DFT results

With PBEsol, we obtain for TiCr2 (Fd-3m) a computed VBM–CBM gap of 0.00 eV.
With HSE06, we obtain for L12 AgPt$_3$ (Pm$\bar{3}$m) a computed VBM–CBM gap of 0.00 eV.
With EAM (force field), we obtain for ordered Mo$_{0.5}$W$_{0.5}$Al$_5$ (P321) (2 + 2 superlattice) a V/N of 17.0 A^3/atom.
With SevenNet-l3i5 (machine-learned potential), we obtain for Mg$_2$Y$_3$Zn (P$\bar{3}$m1) a C44 of 16.74 GPa, a largest normal-mode wavenumber at the simulation cell's Brillouin-zone center of 197.4 1/cm, a Hill-averaged Poisson ratio of 0.319, a longitudinal sound velocity v$_l$ (polycrystalline) of 4.147 km s⁻¹, a polycrystalline shear wave velocity of 2.139 km s⁻¹ and a Debye temperature Θ$_D$ from the average sound velocity of 241.6 K.